At the PBEsol level, a PdCoLaSb₂(110) slab (space group P4/nmm) (9.0 Å film) shows an electron work function of 4.13 eV.
According to r2SCAN, a (110)-oriented film of CuTiHf (about 11 Å thick) has an electron work function of 4.05 eV.
At the r2SCAN level, the (100) surface of HfRuPdGa (space group I-4m2) (6.3 Å film) shows an electron work function of 4.23 eV.
According to r2SCAN, a Sn₄RhLa₂(010) slab (space group Amm2) (9.2 Å film) has an electron work function of 3.53 eV.
According to HSE06, a (110)-oriented film of Mn₂NbTa₃ (about 9 Å thick ({110} on the underlying cubic axes)) has an electron work function of 4.70 eV.
At the r2SCAN level, a BiInSc₄N₂(112̄0) slab (space group P6̄m2) (6.6 Å film) shows an electron work function of 3.38 eV.
At the HISS+SOC level, a WNbTa₄(110) slab (space group P4/mmm) (9.2 Å film) shows an electron work function of 5.02 eV.
According to HSE12, a ZnNiHf₂N(100) slab (space group P4/nmm) (6.8 Å film) has an electron work function of 3.67 eV.
At the PBEsol level, the (11-20) surface of Mg3Hf2 (space group R-3m) (11.1 Å film) shows an electron work function of 3.43 eV.
At the HSEsol level, a Pt₃Rh₅(110) slab (space group P4/mmm) (9.6 Å film) shows an electron work function of 5.57 eV.
At the HSE06 level, a ZnCuAuRh(110) slab (space group F4̄3m) (10.6 Å film) shows an electron work function of 4.63 eV.
According to PBEsol, a Cu₃Ni(110) slab (space group P4/mmm) (3.5 Å film) has an electron work function of 4.99 eV.
According to vdW-DF2, a CuSc₂Y(110) slab (space group Cmcm) (12.7 Å film) has an electron work function of 2.54 eV.
At the BEEF-vdW level, the (10-10) surface of NbCo (space group P63/mmc) (8.6 Å film) shows an electron work function of 4.52 eV.
According to LDA, a Pd₂CaSb(001) slab (space group Pnma) (9.1 Å film) has an electron work function of 3.93 eV.
At the r2SCAN level, a Mo₂P₃As(010) slab (space group Cm) (7.9 Å film) shows an electron work function of 4.34 eV.
According to optB86b-vdW, an AlCuNiNb(110) slab (space group F4̄3m) (10.6 Å film) has an electron work function of 4.81 eV.
According to PBEsol, a GaZnMn₂(110) slab (space group Fm3̄m) (8.3 Å film) (remark: doubtful: this method may have relaxed the cell to another structure than the given one) has an electron work function of 4.79 eV.
At the v2-sregTM level, an In₆Ni₄La(001) slab (space group I4̄2m) (14.2 Å film) shows an electron work function of 4.34 eV.
At the r2SCAN level, a Ni₃PtCo(112̄0) slab (space group R3m) (5.1 Å film) shows an electron work function of 4.57 eV.
According to HSEsol, a GaY₃Se₂(010) slab (space group Immm) (11.5 Å film) has an electron work function of 3.48 eV.
At the PBEsol level, a TiZr₂C₂(010) slab (space group C2/m) (7.0 Å film) shows an electron work function of 3.75 eV.
At the HSE06 level, an In₂MgP₂(101̄0) slab (space group P6₃/mmc) (13.6 Å film) shows an electron work function of 5.12 eV.
According to r2SCAN, the (11-20) surface of TiAuAl (space group P-6m2) (4.3 Å film) has an electron work function of 4.63 eV.
At the r2SCAN level, a ZrScSi(100) slab (space group P4/nmm) (12.0 Å film) shows an electron work function of 3.40 eV.
At the r2SCAN+SOC level, an InIrHf(101̄0) slab (space group P6̄2m) (8.8 Å film) shows an electron work function of 4.24 eV.
According to HSE06, an Y₂TeS(112̄0) slab (space group P6₃/mmc) (4.0 Å film) has an electron work function of 3.53 eV.
According to PBEsol, an InAuPd(112̄0) slab (space group R3̄m) (4.4 Å film) has an electron work function of 4.50 eV.
According to HSE12, a CrW(110) slab (space group Pm3̄m) (6.4 Å film) has an electron work function of 4.84 eV.
At the WC level, the (010) surface of LaAuZn2Si (space group Imm2) (12.7 Å film) shows an electron work function of 3.42 eV.
At the rMS-RPBEl level, the (001) surface of YNiAu (space group P21/c) (13.7 Å film) shows an electron work function of 3.63 eV.
At the SCAN level, the (100) surface of SrMgGe (space group Pnma) (3.9 Å film) (remark: doubtful) shows an electron work function of 3.04 eV.